Computed values

α-AlF3(01-12) carrying one AlF3 adspecies, reaction Al* + 3 F* + TMEDA(g) → AlF3(TMEDA)(g) (TMEDA = tetramethylethylenediamine) at the added Al atom (originally bonded to 5 F), 1.92 nm² slab cell | rev-vdW-DF2//r2SCAN+rVV10 (remark: not checked against measurements) | energy of the overall reaction per atom removed 0.86 eV
(0001) surface of fluorinated α-Al2O3, 15.3 F atoms/nm², reaction Al* + 3 F* + 2 THF(g) → Al vacancy + AlF3(THF)2(g) at a top Al atom (originally bonded to 3 O and 3 F), 1.37 nm² slab cell | rev-vdW-DF2//r2SCAN+rVV10 (remark: not checked against measurements) | energy of the overall reaction per atom removed 1.75 eV
HfF4 bulk (C2/c), etch reaction HfF4(s) + 2 PEt3(g) → HfF4(PEt3)2(g) | r2SCAN+rVV10 | energy of the overall reaction per atom removed 0.77 eV
(100)-oriented HfF4 surface, reaction Hf* + 4 F* + 3 Hacac(g) → Hf vacancy + HfF(acac)3(g) + 3 HF(g) at a top Hf atom (originally bonded to 6 F), 1.52 nm² slab cell | RPBE//r2SCAN+rVV10 (remark: r2SCAN+rVV10 missed its lab check on which materials etch) | energy of the overall reaction per atom removed 1.78 eV
fluorinated (111) facet of bixbyite In2O3 carrying 3.4 F per square nanometre, reaction In* + 3 F* + Al(CH3)3(g) → In vacancy + InF2(CH3)(g) + AlF(CH3)2(g) at a top In atom (originally bonded to 3 O and 3 F), 1.78 nm² slab cell | rev-vdW-DF2//r2SCAN+rVV10 (remark: r2SCAN+rVV10 missed its lab check on which materials etch) | energy of the overall reaction per atom removed 3.77 eV
ScF3 bulk (Pm-3m), etch reaction ScF3(s) + H(Me2amd)(g) → ScF2(Me2amd)(g) + HF(g) (Me2amd = N,N'-dimethylacetamidinate) | HSE06-D3(BJ)//r2SCAN+rVV10 (remark: only r2SCAN+rVV10 has a lab check's verdict) | energy of the overall reaction per atom removed 3.53 eV
fluorinated wurtzite ZnO (10-10) surface with an F coverage of 11.9 nm⁻², reaction Zn* + 2 F* + 2 H(Me2amd)(g) → Zn vacancy + Zn(Me2amd)2(g) + 2 HF(g) (Me2amd = N,N'-dimethylacetamidinate) at a top Zn atom (originally bonded to 4 F and 1 O), 1.34 nm² slab cell | HSE06-D3(BJ)//r2SCAN+rVV10 (remark: r2SCAN+rVV10 missed its lab check on which materials etch; the surface is metastable, as it has a lower form) | energy of the overall reaction per atom removed 2.45 eV
amorphous HfO2 with 6.7 F per nm², reaction Hf* + 4 F* + 4 SiCl4(g) → Hf vacancy + HfCl4(g) + 4 SiFCl3(g) at a top Hf atom (originally bonded to 5 F and 1 O), 1.19 nm² cell | RPBE//r2SCAN+rVV10 (remark: r2SCAN+rVV10 missed its lab check on which materials etch; one patch of a glass that a learned potential made; the surface is metastable, as it has a lower form) | energy of the overall reaction per atom removed 0.57 eV
(10-14)-oriented MgCl2 surface, reaction Mg* + 2 Cl* + 2 NMe3(g) → Mg vacancy + MgCl2(NMe3)2(g) at a top Mg atom (originally bonded to 5 Cl), 1.56 nm² slab cell | HSE06-D3(BJ)//r2SCAN+rVV10 (remark: not checked against measurements) | energy of the overall reaction per atom removed 0.86 eV
fluorinated (010)-oriented beta-phase Ga2O3, fluorine areal density 11.6×10¹⁴ cm⁻², reaction Ga* + 3 F* + H(Me2amd)(g) → Ga vacancy + GaF2(Me2amd)(g) + HF(g) (Me2amd = N,N'-dimethylacetamidinate) at a top Ga atom (originally bonded to 3 F and 2 O), 1.37 nm² slab cell | HSE06-D3(BJ)//r2SCAN+rVV10 (remark: r2SCAN+rVV10 missed its lab check on which materials etch; the surface is metastable, as it has a lower form) | energy of the overall reaction per atom removed 3.58 eV
(10-14)-oriented NiCl2 surface, reaction Ni* + 2 Cl* + CH3SH(g) → Ni vacancy + NiCl(SCH3)(g) + HCl(g) at a top Ni atom (originally bonded to 5 Cl), 1.44 nm² slab cell | r2SCAN+rVV10 (remark: this method missed its lab check on which materials etch) | energy of the overall reaction per atom removed 3.73 eV
(100)-oriented LiF surface, reaction Li* + F* + SiCl4(g) → Li vacancy + LiCl(g) + SiFCl3(g) at a top Li atom (originally bonded to 5 F), 1.18 nm² slab cell | HSE06-D3(BJ)//r2SCAN+rVV10 (remark: r2SCAN+rVV10 missed its lab check on which materials etch) | energy of the overall reaction per atom removed 3.37 eV
bulk LaF3 (P-3c1), etch reaction LaF3(s) + 3 HCOOH(g) → La(HCOO)3(g) + 3 HF(g) | ωB97M-V//r2SCAN+rVV10 (remark: only r2SCAN+rVV10 has a lab check's verdict) | energy of the overall reaction per atom removed 4.41 eV
ZnCl2 bulk (Pna21), etch reaction ZnCl2(s) + 2 N2H4(g) → ZnCl2(N2H4)2(g) | RPBE//r2SCAN+rVV10 (remark: only r2SCAN+rVV10 has a lab check's verdict) | energy of the overall reaction per atom removed -0.79 eV
(001)-oriented CuCl2 surface, reaction Cu* + 2 Cl* + Hacac(g) → Cu vacancy + CuCl(acac)(g) + HCl(g) at a top Cu atom (originally bonded to 4 Cl), 1.67 nm² slab cell | rev-vdW-DF2//r2SCAN+rVV10 (remark: r2SCAN+rVV10 missed its lab check on which materials etch; a lower magnetic state may exist; its electronic state is in doubt) | energy of the overall reaction per atom removed 2.53 eV
SnO2 bulk (P42/mnm), etch reaction SnO2(s) + 4 HCOOH(g) → Sn(HCOO)4(g) + 2 H2O(g) | r2SCAN+rVV10 | energy of the overall reaction per atom removed 0.32 eV
YF3 bulk (Pnma), etch reaction YF3(s) + HI(g) → YF2I(g) + HF(g) | rev-vdW-DF2//r2SCAN+rVV10 (remark: only r2SCAN+rVV10 has a lab check's verdict) | energy of the overall reaction per atom removed 4.24 eV
fluorinated monoclinic HfO2(-111), with 18.3 F per nm², reaction Hf* + 4 F* + 2 C2H6(g) → Hf vacancy + HfF2(C2H5)2(g) + 2 HF(g) at a top Hf atom (originally bonded to already come out onto the surface, 6.3 Å from its site, and has 6 F), in a rebuilt form of the surface, 1.31 nm² cell | rev-vdW-DF2//r2SCAN+rVV10 (remark: r2SCAN+rVV10 missed its lab check on which materials etch; the surface has many rebuilt forms, and lower ones may exist; the surface is metastable, as it has a lower form) | energy of the overall reaction per atom removed 6.96 eV
MgF2(110), reaction Mg* + 2 F* + TMEDA(g) → Mg vacancy + MgF2(TMEDA)(g) (TMEDA = tetramethylethylenediamine) at a top Mg atom (originally bonded to 5 F), 1.58 nm² cell | r2SCAN+rVV10 (remark: not checked against measurements) | energy of the overall reaction per atom removed 3.91 eV
AlOF (amorphous), reaction Al* + 3 F* + CH4(g) → Al vacancy + AlF2(CH3)(g) + HF(g) at a top Al atom (originally bonded to 4 F and 2 O), on a reconstructed surface, cell area 1.39 nm² | RPBE//r2SCAN+rVV10 (remark: r2SCAN+rVV10 missed its lab check on which materials etch; one site of one small amorphous model) | energy of the overall reaction per atom removed 4.67 eV
NiO bulk (Fm-3m), etch reaction NiO(s) + 2 CH3OH(g) → Ni(OCH3)2(g) + H2O(g) | rev-vdW-DF2//r2SCAN+rVV10 (remark: only r2SCAN+rVV10 has a lab check's verdict) | energy of the overall reaction per atom removed 1.60 eV
(10-14)-oriented CoCl2 surface, reaction Co* + 2 Cl* + 2 CH3OH(g) → Co vacancy + Co(OCH3)2(g) + 2 HCl(g) at a top Co atom (originally bonded to 5 Cl), 1.49 nm² slab cell | HSE06-D3(BJ)//r2SCAN+rVV10 (remark: r2SCAN+rVV10 missed its lab check on which materials etch) | energy of the overall reaction per atom removed 4.70 eV
ZrF4 bulk (C2/c), etch reaction ZrF4(s) + CO(g) → ZrF4(CO)(g) | rev-vdW-DF2//r2SCAN+rVV10 (remark: only r2SCAN+rVV10 has a lab check's verdict) | energy of the overall reaction per atom removed 1.62 eV
CaF2 bulk (Fm-3m), etch reaction CaF2(s) + 2 CH4(g) → Ca(CH3)2(g) + 2 HF(g) | rev-vdW-DF2//r2SCAN+rVV10 (remark: only r2SCAN+rVV10 has a lab check's verdict) | energy of the overall reaction per atom removed 9.60 eV